reaction MoH2Cp2(g) + 10 H2O2(g) → Mo(s) + 10 CO2(g) + 16 H2(g) by RPBE//rev-vdW-DF2 (remark: this method missed its lab check, putting depositions too far uphill) -> electronic reaction energy ΔE_r -27.85 eV, reaction free energy ΔG(T = 200 °C, p_i = 1 bar for each gas) -39.07 eV, reaction free energy ΔG(T = 300 °C, p_i = 1 bar for each gas) -40.82 eV, reaction free energy ΔG(T = 400 °C, p_i = 1 bar for each gas) -42.60 eV